{"compound": "K2WO4", "space_group": "C2/m", "observed": "formation enthalpy -1581 kJ/mol", "method": "r2SCAN meta-GGA", "formation energy [eV atom⁻¹]": -2.38}
{"compound": "chalcopyrite MgSiP2", "space_group": "I-42d", "method": "SCAN", "formation energy [eV atom⁻¹]": -0.53}